Simulation summary

rhombohedral AcRhF6 (R-3), temperature: 300; r2SCAN; 4-phonon to total scattering rate ratio for heat-carrying modes (phonon BTE, r2SCAN, 300 K): 6 %; Λ50 at 300 K (phonon BTE, r2SCAN): 10.3 nm
monoclinic Rb2ThO3 (C2/m), temperature: 300; r2SCAN; 4-phonon to total scattering rate ratio for heat-carrying modes (phonon BTE, r2SCAN, 300 K): 21 %; Λ50 at 300 K (phonon BTE, r2SCAN): 4.2 nm